{"formula": "amorphous multicomponent oxide with In, Ga and Zn cations in a mole ratio of 4:1:1", "case": "In atom (bonded to 5 O and 1 H; to 6 O without the defect; 1.89 Å from the defect) at an O vacancy holding one H (charge -1; as H on metal; the missing O was bonded to 3 In and 1 Ga; nearest metals In at 1.6 Å, In at 1.7 Å, In at 2.5 Å, In at 3.3 Å and In at 3.4 Å)", "xc": "r²SCAN", "remark": "not checked against measurements; a learned potential made the glass; it may ionize in a larger cell; metals trap two of the electrons, and in HSE06 such forms are almost never as stable as charge +1; without the cell's charged background, about 0.2 eV higher per unit of positive charge; with the core hole its sign may differ", "initial-state indium 1s core-electron binding energy minus its mean value in the film without defects [eV]": -0.15, "In 1s BE shift (initial state only, same atom, defective minus pristine) [eV]": 0.07}
{"formula": "gas-phase reaction PCl2(OtBu) → PCl2 + OtBu", "xc": "ωB97M(2)//PBE0-D3(BJ)", "remark": "not checked against measurements", "bond strength as the dissociation enthalpy at T = 298 K [kJ/mol]": 365.3}
{"formula": "a-InGaZnO4 (cooling rate 3 K/ps)", "case": "O atom (bonded to 2 In and 3 Zn; to 2 In and 2 Zn without the defect; 2.42 Å from the defect) at an O vacancy (charge +2; the missing O was bonded to 1 In, 1 Ga and 2 Zn; nearest metals Zn at 1.8 Å, Zn at 1.8 Å, Ga at 2.7 Å, In at 3.0 Å and Zn at 3.0 Å)", "xc": "LAK on r²SCAN geometries", "remark": "such values missed their lab check; a learned potential made the glass; includes a lasting rearrangement of the glass", "C_Q(¹⁷O) [MHz]": 3.31}
{"formula": "vapor-phase conversion of MoF6 and Al(CH3)3 into Mo(CH3)F5 and Al(CH3)2F by exchange of ligands", "xc": "PBE0-D3(BJ)//ωB97X-D3(BJ)", "remark": "not checked against measurements", "ΔH‡(298 K) relative to separated reactants on the singlet surface [kJ/mol]": 1.1}
{"formula": "bare Si(100) in the p(2×2) buckled-dimer reconstruction relative to OH-terminated amorphous HfO2 (6.7 groups/nm²)", "case": "initial uptake of BCl3 with no inhibitor, 10 Pa precursor partial pressure", "xc": "transition-state theory on r²SCAN+rVV10 (no better than guessing on published processes)", "remark": "this method missed its lab check on sticking probabilities; first steps on ideal surfaces, not a film's selectivity; one patch of a glass that a learned potential made; the limits are for a further step that takes 1 s or no time; this approach missed its lab check on selectivity; uptake on HfO2 may be too high; uptake on bare Si may be too high", "lower bound for the base-10 logarithm of the ratio of uptake rates on clean, unterminated Si versus HfO2 at 500 °C": -1.4, "lower bound for the base-10 logarithm of the ratio of uptake rates on clean, unterminated Si versus HfO2 at 600 °C": -3.0, "upper bound on log10 of the ratio of the uptake rate on bare Si to that on HfO2 at 500 °C": 0.0, "upper bound on log10 of the ratio of the uptake rate on bare Si to that on HfO2 at 600 °C": 0.0}
{"formula": "layer of surface-bound CH3O on (131)-oriented C54-TiSi2 with silicon–titanium termination (unit cell with a < b < c)", "case": "surface cell area 1.11 nm²", "xc": "rev-vdW-DF2", "remark": "not checked against measurements; the surface itself rearranges", "adlayer formation energy per adsorbate at 8.1 nm⁻², from CH4(g), H2O(g) and H2(g) [eV]": -0.07}
{"formula": "P21/c ZrO2 with 25% of the cations replaced by Ge", "case": "zero external stress, random alloy modelled by one Zr24Ge8O64 SQS", "xc": "r²SCAN+rVV10", "remark": "not checked against measurements; the monoclinic phase is strongly distorted", "short lattice constant of the pseudocubic cell [Å]": 5.011, "second-longest pseudocubic lattice parameter [Å]": 5.030, "length of the longest pseudocubic cell edge [Å]": 5.375}
{"formula": "additional La atom dissolved in a-SiC:H (42% H)", "case": "+1 charge state, Fermi level at the middle of the gap, averaged over supercells using the most stable site in each", "xc": "DD-PBE0 on r²SCAN geometries", "remark": "not checked against measurements; the glass is a bond-switching model", "formation energy with μ_La set to the energy of an isolated La atom [eV]": -3.44}
{"formula": "N2O* → NO* + N* on Mo(110)", "xc": "rev-vdW-DF2", "remark": "this method missed its lab check; it probably has a faster way to split; only an estimate, as no saddle converged; a reactant or product has no intact minimum", "transition-state energy referenced to the vapour-phase reactant [eV]": -2.41}
{"formula": "alpha-titanium", "case": "Ag on a lattice site", "xc": "GGA-PBEsol", "remark": "this method missed its lab check", "lowest eigenvalue of the elastic dipole tensor (positive for lattice expansion) [eV]": -1.0, "middle principal value of the elastic dipole tensor Pij (positive = expands the crystal) [eV]": -1.0, "largest principal value of the elastic dipole tensor (positive for lattice expansion) [eV]": 0.7}
{"formula": "chlorine-exchanged hydroxylated α-Al2O3(0001) (15.3 bridging OH nm⁻², 10.2 nm⁻² of them replaced by Cl)", "case": "reaction OH(surface) + HCl(g) → Cl(surface) + H2O(g), 1.37 nm² surface cell", "xc": "RPA@PBEsol//r²SCAN+rVV10", "remark": "not checked against measurements; a rebuilt layer, which a real surface needn't reach", "mean ΔE_rxn from zero up to this coverage [eV]": 0.41}
{"formula": "the gas-phase dissociative ionization e⁻ + Pt(PMe3) → Pt + PMe3⁺ + 2 e⁻", "xc": "PBE0-D3(BJ)//ωB97X-D3(BJ)", "remark": "not checked against measurements; includes a large, rough spin-orbit shift; a ground state's spin is unsure", "thermochemical threshold at 0 K [eV]": 10.78}